Formula	Functional	Remark	Breaking C-H bond distance at the TS [Å]	Length of the forming H-O bond in the transition state [Å]	ν_imag of the transition state (magnitude, slab frozen) [1/cm]	net Bader charge of the adsorbate at the transition state [e]	ZPE(TS) − ZPE(reactant state) [eV]
step in which adsorbed CH3C(O)O and adsorbed O react to give adsorbed CH2C(O)O and adsorbed OH on Ru(0001)	rev-vdW-DF2	the barrier may be too low, as DFT didn't follow the whole path	2.79	0.98	24	-1.40	-0.09